First-principles data

compound	space group	system	functional	remark	CBM depth below vacuum [eV]	measured
SnI<sub>2</sub>	C2/m	nanosheet, 2L	HSE03	-	3.7	-
Li<sub>2</sub>O	P4<sub>2</sub>/mnm	(101) facet, 12.4 Å thick	LDA	-	1.3	-
MgTe	P4<sub>2</sub>/mnm	(100) facet, 11.6 Å thick	PBEsol	-	3.6	-
TiSiO<sub>4</sub>	P6<sub>3</sub>mc	(10-10) facet, 4.8 Å thick	PBEsol	-	5.3	-
Al<sub>2</sub>Te<sub>3</sub>	Cc	(010) facet, 19.0 Å thick	LAK	-	3.8	-
Hg<sub>2</sub>Cd<sub>3</sub>SeTe<sub>4</sub>	Imm2	(100) facet, 9.1 Å thick	HSE06	-	4.0	-
CdMgTe<sub>2</sub>	Pmc2<sub>1</sub>	(110) facet, 11.9 Å thick	HSE06	-	3.5	-
Pb<sub>3</sub>SeTe<sub>2</sub>	Pmmn	(010) facet, 9.5 Å thick	HSE06	-	3.6	-
ZrGeO<sub>4</sub>	P2<sub>1</sub>/c	(010) facet, 7.0 Å thick	HSE06	-	4.1	-
BiScO<sub>4</sub>	P2/c	(001) facet, 5.3 Å thick	HSE06	-	5.7	-
AlHg<sub>2</sub>AgS<sub>4</sub>	I-42m	(100) facet, 5.8 Å thick	HSE06	-	3.9	-
MoCa<sub>2</sub>N<sub>3</sub>	P-1	(100) facet, 9.8 Å thick	HSE06	-	1.6	-
MgSrSe<sub>2</sub>	R-3m	(10-10) facet, 9.5 Å thick	HSE06	doubtful: the cells may differ in a second way, such as a distortion that only some of them made, so their differences needn't come from the stated change	3.2	-
Hg<sub>2</sub>CdS<sub>3</sub>	Cmc2<sub>1</sub>	(100) facet, 18.6 Å thick	r2SCAN	-	4.3	-
CoY<sub>2</sub>MgO<sub>6</sub>	R-3	(11-20) facet, 10.8 Å thick	r2SCAN+rVV10	-	5.5	-
AgRbH<sub>2</sub>Br<sub>4</sub>	I222	(010) facet, 8.1 Å thick	HSE06	-	2.4	-
FeBiO4	I41md	(110) surface, 9.7 Å film	HSE06	-	5.7	-
MgBaO<sub>2</sub>	Pnma	(010) facet, 8.7 Å thick	HISS	-	1.1	-
orthorhombic CsMnO4	Pnma	(001) surface, 11.9 Å film	r2SCAN+rVV10	-	5.1	-
InLaOSe<sub>2</sub>	P4/nmm	(101) facet, 7.8 Å thick	HSEsol	-	2.5	-
Ga<sub>3</sub>InP<sub>3</sub>Sb	P3m1	(11-20) facet, 4.0 Å thick	HISS+SOC	-	3.5	-
WReS4	P-1	sheet, 1 layer	rVV10	-	5.8	-
Sc<sub>2</sub>Sr<sub>2</sub>BaO<sub>6</sub>	I4/mmm	(101) facet, 4.0 Å thick	r2SCAN+D3(BJ)-ATM	-	1.3	-
Hf<sub>3</sub>S<sub>4</sub>Te<sub>2</sub>	C2/m	nanosheet, 1-layer-thick film	rev-vdW-DF2	-	5.1	-
Pb3Sn2S4Se	I4mm	(100) surface, 8.3 Å film	HISS+SOC	doubtful: the cells may differ in a second way, such as a distortion that only some of them made, so their differences needn't come from the stated change	3.6	-
Ga<sub>2</sub>InSb<sub>3</sub>	Cmc2<sub>1</sub>	(110) facet, 8.6 Å thick	LDA	-	3.9	-
TiCaF<sub>6</sub>	Fm-3m	(001) facet, 8.2 Å thick	PBEsol	-	4.7	-
ZrSn4S2Se8	Cm	sheet, 2 layers	rVV10	-	5.8	-
α-cristobalite GeO<sub>2</sub>	P4<sub>1</sub>2<sub>1</sub>2	(101) facet, 8.2 Å thick	PBEsol	-	5.2	-
2H-SnS<sub>2</sub>	-	nanosheet, 3L	HSE06@PBE	-	4.9	SnS2 (P-3m1): electron affinity 4.16 eV (single crystal, 300 K, slight surface contamination, possible band bending, XPS and IPES)
Mo<sub>2</sub>W<sub>3</sub>S<sub>7</sub>Se<sub>3</sub>	Cm	nanosheet, 2L	vdW-DF3-opt2	doubtful	4.0	-
Sr2AsI	-	(11-20) film, about 9 Å thick (on the ordered crystal's own axes)	PBEsol	-	2.4	-